First-principles data

When the point defect Se_As (site 3 of 3) in Al₆PAs₃Sb₂ (#1) (sublattice concentration 1/9) is calculated with DFT-PBE, the calculated largest Eg near the Fermi energy is 0.784 eV and the calculated ε(lowest unoccupied) − ε(highest occupied) is 0.000 eV. We ran RPBE on the point defect Ge_Al (site 3 of 4) in Al₄TaTi (#38) (sublattice concentration 1/24) and found that its D(E) averaged from about 0.4 eV below to about 0.4 eV above EF is 0.454 states/eV per atom. When ZnMgI₄ (#10) is calculated with HSE06@PBE, the calculated VBM–CBM gap is 2.87 eV. When HfGeSi₂O₈ (#21) is calculated with DFT (r2SCAN), the formation energy referenced to the I4̄m2 phases of HfSiO₄ and GeSiO₄ is 38.60 meV atom⁻¹. We ran DFT (r2SCAN) on α-Ge(0 0 1) (hydrogen-terminated film, 7.2 Å thick) and found that its calculated minimum direct band gap is 1.898 eV. When InGaPAs (Pmn21) is calculated with DFT-PBE, the E_f is -0.29 eV/atom. When the point defect Pt_Ni in NiMoP (#189) (sublattice concentration 1/9) is calculated with rev-vdW-DF2, the D(E) averaged from about 0.4 eV below to about 0.4 eV above EF is 0.643 states/eV per atom. We ran BLYP on the point defect N_C (site 4 of 4) in VSi₃C₄ (#156) (sublattice concentration 1/16) (remark: doubtful: it includes the strain energy of another functional's geometry) and found that its ΔE_sub is -0.79 eV.